DFT results

[DFT (r2SCAN)] GdMo5O8 (space group P2_1/c, monoclinic) (remark: the magnetic order is undecided): net magnetic moment = 0.0 μB per atom
[hybrid DFT (HSE06)] Ta3Nb8SbO28F4 (space group Cmmm, orthorhombic): net magnetic moment = 0.0 μB per atom
[DFT (r2SCAN)] TmNbO4 (space group C2/c) (remark: 4f moments left out): net magnetic moment = 0.0 μB per atom
[DFT (r2SCAN)] high-temperature Ru2Ge3: net magnetic moment = 0.0 μB per atom
[DFT (r2SCAN)] Ba8Sr8Ca8Mo7TeO48 (space group F-43m, cubic): net magnetic moment = 0.0 μB per atom
[hybrid DFT (HSE06)] Ba2V3O9 (space group P2_1, monoclinic): net magnetic moment = 0.0 μB per atom
[DFT (r2SCAN)] La3AgSnS7 (space group P6_3, hexagonal): net magnetic moment = 0.0 μB per atom
[PBE0] spinel CoRh2O4: net magnetic moment = 0.0 μB per atom